Simulation summary

Calculations on the Sb recoil in Sb$_{2}$Te$_{3}$ (antimony(III) telluride) (tetradymite-type (R-3m), 6-fold Te coordination of the PKA, 140 atoms, 0 K, r2SCAN+rVV10 lattice constants, PKA direction [-0.49 -0.51 1 -0.26] in four-index hexagonal notation, 24° from the nearest PKA→neighbour bond vector, passing 1.3 Å from the Te atom 2.9 Å along its path, one run with E$_{PKA}$ = 13.1 eV) with r2SCAN (remark: not checked against measurements) yield a trajectory's peak potential energy above that of the defect-free crystal of 9.85 eV.
With r2SCAN, we obtain for the N recoil in Si$_{2}$N$_{2}$O (disilicon dinitride oxide) (sinoite-type, a > b > c, coordinated by 3 Si, 200-atom cell, T = 0 K, initial velocity along [0.71 -0.33 1], 32° from a bond vector toward a neighbor, aimed to miss the Si atom 1.4 Å ahead by 0.9 Å, one run at a recoil energy of 29.7 eV) (remark: not checked against measurements) a trajectory's peak potential energy above that of the defect-free crystal of 21.98 eV.
With HSE06 on r²SCAN geometries, we obtain for a recoiling W atom in WSe2 (2H polytype, bonded to 6 Se, 150-atom cell at 0 K, at r2SCAN+rVV10's lattice, kicked along [0.69 0.31 -1 -0.51], 31° from pointing at a bonded neighbour, on a line that passes 1.3 Å from the Se atom 2.2 Å ahead, one trajectory after a recoil of 27.1 eV) (remark: not checked against measurements) a trajectory's peak potential energy above that of the defect-free crystal of 20.93 eV.
Calculations on the B recoil in BN (boron nitride) [F$\bar{4}$3m] (117 eV transferred to an atom coordinated to 4 N, single event, 184 atoms per cell, 0 K, initial momentum along [-1 1 0.2], 43° off the direction to a bonded atom, B lying 2.5 Å downrange at a lateral offset of 0.3 Å) with r²SCAN molecular dynamics yield a potential energy relative to the perfect crystal at 257.2 fs of 45.34 eV.
With r²SCAN molecular dynamics, we obtain for the O recoil in InGaZnO$_{4}$ (IGZO) (layered structure with Ga/Zn ordering, lattice parameters b < a < c, bonded to 1 Ga and 3 In, 182-atom cell, 0 K, knock-on direction roughly 3° off [010], 43° away from the nearest bond direction, path passing 0.2 Å from the O atom 3.3 Å ahead, one trajectory after a 15.7 eV recoil) (remark: may be off, as a trajectory didn't conserve energy well; may depend on the k-points and the cell's size) a potential energy relative to the perfect crystal at 2.45 fs of 0.57 eV, a potential energy relative to the perfect crystal at 4.09 fs of 1.60 eV, a potential energy relative to the perfect crystal at 5.74 fs of 3.08 eV, a potential energy relative to the perfect crystal at 8.33 fs of 5.25 eV, a potential energy relative to the perfect crystal at 12.17 fs of 6.11 eV and a potential energy relative to the perfect crystal at 18.64 fs of 7.38 eV.
With RPBE on r²SCAN geometries, we obtain for the Hf recoil in HfO$_{2}$ (hafnia) (baddeleyite, monoclinic angle β = 99°, a < b < c, 7 O nearest neighbours, 192-atom box at 0 K, PKA ~3° off the line of a bond, moving toward that neighbour, 3° off the direction to a bonded neighbour, 112° from c, path passing 0.2 Å from the O atom 2.0 Å in front, single trajectory with a 51.4 eV PKA) (remark: not checked against measurements) a trajectory's peak potential energy above that of the defect-free crystal of 32.88 eV.
With r2SCAN, we obtain for a recoiling Mo atom in MoS2 (2H polytype, bonded to 6 S, 150-atom cell at 0 K, at r2SCAN+rVV10's lattice, kicked along [-0.32 1 -0.68 -0.47], 16° from pointing at a bonded neighbour, on a line that passes 0.7 Å from the S atom 2.3 Å ahead, one trajectory after a recoil of 22.6 eV) (remark: not checked against measurements) a trajectory's peak potential energy above that of the defect-free crystal of 18.87 eV.
With HSE06 on r²SCAN geometries, we obtain for the S recoil in WS$_{2}$ (tungsten disulfide) (2H polytype, bonded to 3 W, 150-atom supercell at 0 K, r2SCAN+rVV10 lattice, recoil along [-0.11 -0.89 1 -0.55], 104° off a bond direction, passing 1.1 Å from the S atom 4.7 Å ahead, single trajectory at 15.7 eV recoil) (remark: not checked against measurements) a trajectory's peak potential energy above that of the defect-free crystal of 12.90 eV.